Calculated properties

r2SCAN gives a Ga atom (bonded to 5 O; 3.19 Å from the defect) at an O vacancy holding one H (charge +1; as H on metal; the missing O was bonded to 2 In and 1 Zn; nearest metals In at 2.1 Å, Zn at 2.5 Å, Zn at 2.6 Å, In at 2.7 Å and Zn at 3.2 Å) in a-InGaZnO (In:Ga:Zn = 2:1:2) (remark: not checked against measurements; a learned potential made the glass; without the cell's charged background, about 0.2 eV higher per unit of positive charge; with the core hole its sign may differ) an initial-state gallium 1s core-electron binding energy minus its mean value in the film without defects of 0.21 eV and a Ga 1s binding energy shift in the initial-state approximation, relative to the same atom without the defect of 0.07 eV.